Computed values

Within optB86b-vdW, a 4-monolayer-thick MoS2 film stacked AbA/BcB/CbC/BaB from bottom to top (site order: bottom to top, uppercase = anion) (remark: not checked against measurements) is found to have an a (fixed at the monolayer value) of 3.161 Å, an interlayer E_bind (per interface) of 25.25 meV Å⁻², an out-of-plane potential difference (top minus bottom, in vacuum) of -118.8 mV and an out-of-plane 2D polarisation (positive upwards) of -1.052 pC/m.
a 4-layer-thick WSe2 film with an AbA–CaC–AcA–CaC stacking pattern (site order: bottom to top, uppercase = anion) was studied in rev-vdW-DF2 (remark: not checked against measurements), where its a (fixed at the monolayer value) equals 3.299 Å, its interlayer E_bind (per interface) equals 22.86 meV Å⁻², its out-of-plane potential difference (top minus bottom, in vacuum) equals 53.3 mV and its out-of-plane 2D polarisation (positive upwards) equals 0.472 pC/m.
Within rev-vdW-DF2, bilayer α-In2Se3 with oppositely polarized layers (tetrahedral sides inward) sliding from AcBbA BcCaB into AcBbA CaAbC registry (-2% in-plane biaxial strain, sites labeled bottom to top, uppercase for anions and lowercase for cations) (remark: not checked against measurements; a layer's own planes slip at some shifts, so it may keep its form only by symmetry) is found to have a lattice constant set equal to that of the correspondingly strained monolayer of 3.976 Å, a change in the electrostatic potential discontinuity, top-side minus bottom-side vacuum of 30.5 mV and a switchable 2D polarization (half the absolute change in out-of-plane dipole moment per unit area) of 0.135 pC/m.
Within rev-vdW-DF2, a 5-layer stack of BN in Ab Ba Ac Cb Bc stacking (sites lettered from the bottom, anions in capitals) (remark: not checked against measurements) is found to have an a (fixed at the monolayer value) of 2.509 Å, an interlayer E_bind (per interface) of 21.23 meV Å⁻², an out-of-plane potential difference (top minus bottom, in vacuum) of 284.2 mV and an out-of-plane 2D polarisation (positive upwards) of 2.516 pC/m.
Within r²SCAN+rVV10, a 5-layer stack of WS2 in AbA BcB AbA BcB CbC stacking (site order: bottom to top, uppercase = anion) is found to have an a (fixed at the monolayer value) of 3.173 Å.
Within optB86b-vdW, a stack of α-In2Se3-type In2S3 (fourfold side up), α-In2Se3-type In2S3 (fourfold side up) and α-In2Se3-type In2S3 (fourfold side down) (bottom to top) in AcBbA BaCcB CaAbC stacking (site order: bottom to top, uppercase = anion) (remark: not checked against measurements) is found to have an a (fixed at the monolayer value) of 3.882 Å.
Within LDA, an antiparallel bilayer of SnS2 on GaS sliding from AbbA BaC to AbbA CbA stacking (sites lettered from the bottom, anions in capitals, strained to a common lattice) (remark: not checked against measurements) is found to have a lattice constant of 3.572 Å, a change in the electrostatic potential discontinuity, top-side minus bottom-side vacuum of 17.6 mV, a switchable 2D polarization (half the absolute change in out-of-plane dipole moment per unit area) of 0.078 pC/m, a sliding barrier (out of AbbA CbA stacking) of 16.47 meV per unit cell, a sliding barrier per area (out of AbbA CbA stacking) of 1.491 meV/Å² and a sliding barrier (out of AbbA BaC stacking) of 14.99 meV per unit cell.
Within r²SCAN+rVV10, an AbA-CaC-AbA heterostack of bilayer MoS2 beneath monolayer WS2 (registry given bottom first, anions in caps, strained to a shared lattice constant a) (remark: not checked against measurements) is found to have a lattice constant of 3.172 Å, a MoS2 layer strain (biaxial) of 0.02 %, a WS2 layer strain (biaxial) of -0.04 %, an interlayer E_bind (per interface) of 21.93 meV Å⁻², an out-of-plane potential difference (top minus bottom, in vacuum) of 33.0 mV and an out-of-plane 2D polarisation (positive upwards) of 0.292 pC/m.
a 4-layer stack of H-MoTe2 in AbA BcB CbC AcA stacking (site order: bottom to top, uppercase = anion) was studied in LDA (remark: not checked against measurements), where its a (fixed at the monolayer value) equals 3.465 Å, its out-of-plane potential difference (top minus bottom, in vacuum) equals 0.0 mV and its out-of-plane 2D polarisation (positive upwards) equals 0.000 pC/m.
Within optB86b-vdW, an R-type MoSe2 homobilayer switching from AbA BcB to AbA CaC stacking by interlayer sliding (P = 0.5 GPa along the layer normal, ABC notation starting at the bottom, uppercase for anion sites) (remark: not checked against measurements) is found to have an a (fixed at the monolayer value) of 3.291 Å, a change in the electrostatic potential discontinuity, top-side minus bottom-side vacuum of 119.1 mV, a switchable 2D polarization (half the absolute change in out-of-plane dipole moment per unit area) of 0.527 pC/m, a monolayer 2D elastic constant C11 of 116.4 N/m and a monolayer 2D elastic constant C12 of 25.3 N/m.
Within rev-vdW-DF2, a stack of MoSe2, WSe2 and WSe2 (bottom to top) in AbA BcB CbC stacking (registry given bottom first, anions in caps, strained to a shared lattice constant a) (remark: not checked against measurements) is found to have a lattice constant of 3.297 Å, an interlayer E_bind (per interface) of 22.71 meV Å⁻², an out-of-plane potential difference (top minus bottom, in vacuum) of -13.0 mV and an out-of-plane 2D polarisation (positive upwards) of -0.115 pC/m.
a parallel bilayer heterojunction with GaSe beneath SnSe2 sliding into the AbbA CaB state from the AbbA BcA state (registry given bottom first, anions in caps, strained to a shared lattice constant a) was studied in LDA (remark: not checked against measurements), where its lattice constant equals 3.736 Å, its change in the electrostatic potential discontinuity, top-side minus bottom-side vacuum equals 93.2 mV, its switchable 2D polarization (half the absolute change in out-of-plane dipole moment per unit area) equals 0.413 pC/m, its sliding barrier (out of AbbA BcA stacking) equals 20.49 meV per unit cell, its sliding barrier per area (out of AbbA BcA stacking) equals 1.695 meV/Å² and its sliding barrier (out of AbbA CaB stacking) equals 11.77 meV per unit cell.